Simulation summary

| Formula | Symmetry | Case | Functional | Remark | Result |
|---|---|---|---|---|---|
| tetragonal TaCo₄Al₃ | I4/mmm, no. 139 | (100) facet, slab thickness = 8.2 Å | PBEsol | - | electronic density of states near the Fermi level (within about 0.2 eV) 0.604 states/eV per atom; largest on-site spin moment 0.000 μ_B |
| triclinic BaAs₂Te₂Se₆ | P-1, no. 2 | neutral vacancy on the arsenic sublattice (VAs), 33-atom host supercell, chemical potentials taken from the elemental phases | HSE06 | doubtful: it includes the strain energy of another functional's geometry | formation energy E_f 1.22 eV |
| orthorhombic Ba₃Au₃In₆Si₂Ge | Fmm2, no. 42 | - | WC | - | electronic density of states near the Fermi level (within about 0.4 eV) 0.360 states/eV per atom |
| TiMo3Se8 | Pmm2 | - | r²SCAN+rVV10 | - | unit-cell parameter a 3.336 Å; unit cell dimension b 12.92 Å; length of lattice vector c 5.817 Å |
| monoclinic Y₃Ag₈ | C2/m, no. 12 | (100) facet, slab thickness = 9.1 Å | PBEsol | - | theoretical energy gap 0.00 eV |
| monoclinic MgMn₂Cl₆ | C2/m, no. 12 | neutral vacancy on the chlorine sublattice (VCl) (next to 3 Mn), 36 atoms per supercell | optB88-vdW | not the ground state | theoretical widest band gap in the vicinity of the Fermi level 0.928 eV; theoretical energy of the lowest unoccupied state relative to the highest occupied state 0.616 eV |
| W2MoCrC4 | P-62m | - | PBEsol | - | theoretical energy gap 0.00 eV |
| tetragonal Cu₈Ge | I4/mmm, no. 139 | (110) facet, slab thickness = 10.7 Å | HSE06 | - | work function 4.38 eV |
| trigonal InSbSSe₂ | P3m1, no. 156 | - | HSE06+D3(BJ) | doubtful: it includes the strain energy of another functional's geometry | ΔHf -0.48 eV per atom |
| triclinic CrSnS₂ | P-1, no. 2 | nitrogen atom occupying a sulfur lattice site (NS), 1 in every 16 substituted | PET-OMat-S (machine-learned potential) | - | substitutional energy 1.44 eV |
| rhombohedral La₂AsTe | R-3m, no. 166 | (10-10) facet, slab thickness = 11.4 Å | HSE06 | doubtful: it includes the strain energy of another functional's geometry | surface energy γ 1.11 J/m2 |
| Ga2Al3As3Sb2 | I-4m2 | (100) surface, 6.2 Å film | HSE06 | - | surface energy γ 0.69 J/m2 |
| cubic TiRuRhZn | F-43m, no. 216 | (110) facet, slab thickness = 6.4 Å | PBEsol | - | electronic density of states near the Fermi level (within about 0.2 eV) 0.632 states/eV per atom |
| orthorhombic B₅P₂AsSb₂ | Imm2, no. 44 | (010) facet, slab thickness = 6.8 Å | optB86b-vdW | - | CBM depth below vacuum 4.87 eV |
| monoclinic hafnium dichloride (HfCl₂) | Cm, no. 8 | - | DD-PBE0 | - | theoretical energy gap 1.32 eV |
| Y₅InTe₄ | - | thin film exposing the (001) face, approximately 9 Å thick, indexed in the ordered unit cell, with Tl on the outermost In sites | PBEsol | - | work function 3.28 eV |